| crystal | system | theory | remark | result |
|---|---|---|---|---|
| an O vacancy near the interface of amorphous SiO2 on amorphous InGaZnO4 | 0.8 Å into the amorphous InGaZnO4 from interface 1, total charge 0, reaction: among the atoms of the O vacancy + H2, a step that breaks Ga-H, In-O, In-O, In-Si and O-H and forms Ga-H, In-O, In-O and Si-H | RPBE | one path at one site in one model; not checked against measurements | relative energy of the initial state (zero: separated neutral site and H2 gas molecule) 0.21 eV; EFS − E(site⁰) − E(H2, gas) 0.10 eV |
| an O vacancy near the interface of amorphous Al2O3 on amorphous In3GaZn2O8 | 0.4 Å into the amorphous In3GaZn2O8 from interface 1, total charge 0, reaction: the O vacancy + H2 → 2 H on its cations | HISS | one path at one site in one model; not checked against measurements | relative energy of the initial state (zero: separated neutral site and H2 gas molecule) 0.34 eV; energy at the top of the minimum-energy path relative to the unreacted neutral site and isolated H2 1.30 eV; EFS − E(site⁰) − E(H2, gas) -0.36 eV |
| a-Al2O3/a-InGaZnO4 interface with a nearby oxygen vacancy | 6.4 Å into the amorphous InGaZnO4 from interface 1, total charge 0, reaction: the O vacancy + H2 → 2 H on its cations | HISS | one path at one site in one model; an end point may not be fully relaxed; not checked against measurements | relative energy of the initial state (zero: separated neutral site and H2 gas molecule) 0.42 eV; EFS − E(site⁰) − E(H2, gas) 0.81 eV |